SevenNet-l3i5 (machine-learned potential) gives LaLuAl2O6 (I-42m) (remark: doubtful: the cell and its end members may not have kept one structure) an energy relative to the composition-weighted average of LaAlO$_3$ and LuAlO$_3$ in their I4/mcm forms of 12.41 meV per atom.